First-principles data

PBE+D3(BJ) predicts that a freestanding sheet of HfSSe [P3m1, no. 156] (4-layer) has an average nearest-neighbour interatomic distance of 2.585 Å, a vertical distance between the top and bottom atoms of 20.86 Å and a mean spacing of neighbouring layers of 5.937 Å.
DFT (PBEsol) predicts that SnSi<sub>2</sub> [Fddd, no. 70] has a length of lattice vector a of 5.780 Å, a lattice parameter b of 5.780 Å, a unit-cell parameter c of 17.53 Å, a density ρ of 3.968 g/cm^3, an average nearest-neighbour interatomic distance of 2.459 Å and an avg. distance from Sn to its 4 NNs of 2.570 Å.
rev-vdW-DF2 predicts that a neutral vacancy on the Si sublattice (VSi) (site 2 of 5) in CSi<sub>5</sub> [P3m1, no. 156] (simulation box of 24 atoms) (remark: doubtful) has a DOS near E<sub>F</sub> (about ±0.4 eV) of 0.242 states/eV per atom.
PET-OMat-S (machine-learned potential) gives MoGeSi [I4mm, no. 107] a Voigt–Reuss–Hill shear modulus of 140.8 GPa, a modulus of elasticity (Hill average) of 333.1 GPa, a C11 of 323.8 GPa, a C12 of 112.5 GPa, a C13 of 81.39 GPa and a C33 of 376.8 GPa.
HSE06@PBE predicts that a freestanding sheet of ordered In<sub>0.5</sub>Ga<sub>0.5</sub>S [P6<sub>3</sub>mc, no. 186] (number of layers: 1) has a calculated minimum direct band gap of 2.962 eV.
DFT (PBEsol) gives ScAl<sub>2</sub>GaO<sub>6</sub> [R3, no. 146] a ΔH<sub>f</sub> of -2.9 eV/atom.
SevenNet-0 (machine-learned potential) predicts that CoNiSi2 [Pmm2] has a cell volume per atom of 12 Å^3/atom.
When the (110) surface of Nb (Im-3m) is measured, the work function is 4.33 eV ((110) face, photoelectric). DFT (PBE) predicts that the (110) facet of Nb (7.0 Å thick film) has a WF of 4.6 eV.